DFT results

Calculations on SrAl4S7 (C2/c) (-2% uniaxial strain along [010]) with PBEsol yield a calculated direct band gap of 2.697 eV.